{"compound": "the gas-phase reaction CH2Br2 → CH2Br + Br", "method": "PBE0-D3(BJ)", "reactant C-Br distance to the leaving group [Å]": 1.920, "Σ(Wiberg-Mayer bond orders) to the leaving ligand": 1.01, "relaxed force constant of the breaking bond [N/m]": 256, "total Bader charge of the departing ligand in the reactant complex [e]": -0.09, "ΔE_elec for dissociation into unrelaxed fragments [kJ mol⁻¹]": 316}
{"compound": "the gas-phase reaction CBr2 → CBr + Br", "method": "PBE0-D3(BJ)", "reactant C-Br distance to the leaving group [Å]": 1.875, "Σ(Wiberg-Mayer bond orders) to the leaving ligand": 1.36, "relaxed force constant of the breaking bond [N/m]": 243, "total Bader charge of the departing ligand in the reactant complex [e]": 0.00, "ΔE_elec for dissociation into unrelaxed fragments [kJ mol⁻¹]": 288}